r²SCAN+U predicts that Ba3U2O7 in C2 has a magnetisation of 0.21 T. r²SCAN+rVV10 gives UHSI in R3m a magnetisation of 0.25 T. r²SCAN+rVV10 predicts that C₂₀H₃₂CoN₁₀O₈ in P-1 has a magnetisation of 0.055 T. DFT-r2SCAN predicts that Eu₂GaO₃F in P4/nmm has a magnetisation of 1.71 T and a spin polarisation at Fermi level of 91 %. DFT-r2SCAN gives MnCr₂HfS₆ in R3 a magnetisation of 0.063 T. r²SCAN+U gives KCeBr₃ in C2/m a magnetisation of 0.13 T. DFT-r2SCAN predicts that V5W4Pd in P4/mmm has a magnetisation of 0.13 T and a spin polarisation at Fermi level of 32 %. DFT-r2SCAN predicts that Y2Sn in P-62m has a magnetisation of 0.26 T and a spin polarisation at Fermi level of 81 %. DFT-r2SCAN gives Sc₅Sb₃ in P6₃/mcm a magnetisation of 0.084 T and a spin polarisation at Fermi level of 1 %. DFT-r2SCAN gives EuRuSn₃ in Pm-3n a magnetisation of 0.67 T and a spin polarisation at Fermi level of 47 %. r²SCAN+U gives Li₃CoMnO₆ in C2 a magnetisation of 0.12 T. r²SCAN+rVV10 gives americium tribromide in Cmcm a magnetisation of 0.59 T and a spin polarisation at Fermi level of 100 %. r²SCAN+U predicts that Li5CrBr2Cl6 in Cmmm has a magnetisation of 0.12 T. DFT-r2SCAN gives Sc₄CuC₂Sb in P-6m2 a magnetisation of 0.069 T and a spin polarisation at Fermi level of 14 %. DFT-r2SCAN predicts that Co₂Ir in Cmcm has a magnetisation of 1.46 T and a spin polarisation at Fermi level of -37 %. DFT-r2SCAN gives VMn₄Ga₃ in P4/mmm a magnetisation of 1.18 T and a spin polarisation at Fermi level of 1 %.